Calculated properties

Crystal; Space group; Case; Functional; Remark; Result
CaCu2Ge2; I4/mmm; -; WC; -; computed E_gap 0.00 eV
Al3N2As; I-4m2; on the lattice of Al3N2P; PET-MAD-S 1.6 (machine-learned potential); -; frequency of the lowest Γ-point optical mode (negative values denote imaginary frequencies) 159.7 1/cm
NbRh4Al5; P4/mmm; -; MACE-MPA-0 (machine-learned potential); without LO-TO splitting; highest phonon wavenumber at q = 0 (without LO–TO splitting) 362 1/cm
Sc2HfCo3; P4/mmm; -; HSEsol; -; "density of states within about 0.4 eV of the Fermi energy 0.336 states/eV per atom; spin polarization near EF 25.31 %; maximum site-projected spin moment 1.412 Bohr magnetons"
RbAgH2Cl4; I222; -; r2SCAN; -; ΔEf -1.01 eV/atom
Na2AlGaS4; I-42m; on the lattice of Na2AlGaSe4; r2SCAN; without LO-TO splitting; highest phonon wavenumber at q = 0 (without LO–TO splitting) 427 1/cm
Li2Ba2BiAs; P-6m2; -; PET-OMat-S+D3(BJ) (machine-learned potential); -; "frequency of the lowest Γ-point optical mode (negative values denote imaginary frequencies) 61.35 1/cm; direction-averaged lattice contribution to the thermal conductivity at 300 K 1.342 W m-1 K-1; phonon thermal conductivity perpendicular to the c-axis at 300 K 1.442 W m-1 K-1; κph ∥ c at 300 K 1.144 W m-1 K-1; average lattice thermal conductivity of the isotopically pure crystal at 300 K 1.364 W m-1 K-1"
Mo3WO12; P1; -3% biaxial strain in the (001) plane; HISS+SOC; -; "computed minimum vertical band gap 3.630 eV; strain-induced change in total energy 5.827 meV/atom; average in-plane stress (σxx + σyy)/2 (tensile > 0) -2.629 GPa"
Ta2NiAu; P4mm; -; WC; doubtful: it includes the strain energy of another functional's geometry; ΔEf -0.15 eV/atom
V2HfWS8; Pmm2; -; rVV10; -; computed E_gap 0.00 eV
Cd3AsClI2; Pm; -; EV93; -; computed minimum vertical band gap 1.235 eV
Sr2CdSb2; Cmc21; -; optB88-vdW; -; ΔEf -0.90 eV/atom
HfMoS3Te; P3m1; +1.6% biaxial strain in the (0001) plane; r2SCAN+rVV10; -; "a-axis length 3.500 angstrom; lattice parameter c 12.59 angstrom; calculated density 6.195 g/cm^3; average distance from each atom to its closest neighbor 2.551 angstrom; min. S–1NN distance 2.459 angstrom; distance from S to its farthest first-shell neighbor 2.563 angstrom"
Hg2Cd2Se3Te; Pm; +1.5% biaxial strain in the (100) plane; SG4; -; frequency of the lowest Γ-point optical mode (negative values denote imaginary frequencies) 21.24 1/cm
tribarium diantimonide; P-3m1; -; PET-OMat-S (machine-learned potential); without LO-TO splitting; highest phonon wavenumber at q = 0 (without LO–TO splitting) 106 1/cm
ordered W0.5Mo1.5Nb; P4/mmm; -; r2SCAN; -; volume per atom 16.4 Å^3/atom